GaAs (gallium arsenide), gold interstitial (Au_i), charge +1, atom: Au with 3 Ga at 2.54 to 2.56 Å and 3 As at 2.55 Å, part of the defect by r2SCAN ΔSCF (remark: such values missed their lab check, which had only other elements; one k-point can split like atoms by about 0.3 eV; the frozen core may make Au's shifts too large) → ΔEB(Au 4f) relative to Au_Ga (q = -2) 2.39 eV, Au 4f initial-state CLS vs. Au_Ga (q = -2) 2.21 eV, final-state component of the Au 4f CLS (vs. Au_Ga with q = -2) 0.18 eV